First-principles data

Crystal; Symmetry; Theory; Result
BaGa4O7; Pmn21; r2SCAN+SOC; "magnitude of the valence-band spin splitting 0.00 meV; conduction-electron spin splitting 0.00 meV"
C8H13N3O5; P21; r2SCAN+SOC; "magnitude of the valence-band spin splitting 0.00 meV; conduction-electron spin splitting 0.00 meV"
Fr2Al2As2O7; Imm2; r2SCAN+SOC; "magnitude of the valence-band spin splitting 18 meV; k-linear spin-splitting coefficient of the valence band 0.13 eV Å; conduction-electron spin splitting 0.00 meV"
KThF5; C2/c; r2SCAN+SOC; "magnitude of the valence-band spin splitting 0.00 meV; k-linear spin-splitting coefficient of the valence band 0.00 eV Å; conduction-electron spin splitting 0.00 meV; conduction band spin splitting parameter α_c 0.00 eV Å"
PtS6Br2; P-1; r2SCAN+SOC; "magnitude of the valence-band spin splitting 0.00 meV; k-linear spin-splitting coefficient of the valence band 0.00 eV Å; conduction-electron spin splitting 0.00 meV; conduction band spin splitting parameter α_c 0.00 eV Å"
RaTi(AsO4)2; C2/m; r2SCAN+SOC; "magnitude of the valence-band spin splitting 0.00 meV; k-linear spin-splitting coefficient of the valence band 0.00 eV Å; conduction-electron spin splitting 0.00 meV; conduction band spin splitting parameter α_c 0.00 eV Å"
GeSi2As4; I-42m; r2SCAN+SOC; "magnitude of the valence-band spin splitting 0.00 meV; conduction-electron spin splitting 0.00 meV; conduction band spin splitting parameter α_c 0.11 eV Å"
Pd3V2S8; Pbam; r2SCAN+SOC; "magnitude of the valence-band spin splitting 0.00 meV; k-linear spin-splitting coefficient of the valence band 0.00 eV Å; conduction-electron spin splitting 0.00 meV; conduction band spin splitting parameter α_c 0.00 eV Å"